{"formula": "Ga1 N8 Sc4 Y3", "sg": "Pmmm, no. 47", "xc": "PBEsol", "a-axis length [Å]": 3.264, "b-axis length [Å]": 6.493, "cell length c [Å]": 9.225, "calculated density [g/cm³]": 5.336, "mean nearest-neighbor separation [Å]": 2.260, "shortest bond length from N to its first coordination sphere [Å]": 2.229}
{"formula": "NaLaSn2O6", "sg": "Fm-3m", "case": "at 10 GPa", "xc": "r2SCAN", "a-axis length [Å]": 7.929, "calculated density [g/cm³]": 6.599, "mean nearest-neighbor separation [Å]": 2.147, "shortest bond length from Na to its first coordination sphere [Å]": 2.803, "longest Na bond length in the first coordination shell [Å]": 2.803, "relative change in volume ΔV/V0 [%]": -4.916}